First-principles data

rev-vdW-DF2 predicts that the band of the Si-O stretch of O bonded to Si and Zr (one mode per cell) at the reacting site before the step Zr-O-H* + HfCl4 → Zr-O-HfCl3* + HCl (earlier: ZrCl4 binds at O-H and loses Cl as HCl, then H2O replaces the grafted group's Cl with OH, releasing HCl (three times)) on α-cristobalite SiO2(101) with 4.9 single silanols per nm² (1.6 nm² cell) has a mean length of the bonds involved in the stretch of 1.622 angstrom.
DFT (PBEsol) predicts that the band of the Si-N stretch of NH bonded to Hf and Si (one mode per cell) at the reacting site after the step N-H* + Hf(MeCp)2Me(OMe) → N-Hf(MeCp)2(OMe)* + CH4 on β-Si3N4(0001) with 6.0 NH2/nm² and 6.0 NH/nm² (lateral cell size 1.5 nm²) (remark: the product may have lower forms) has a mean length of the bonds involved in the stretch of 1.731 angstrom.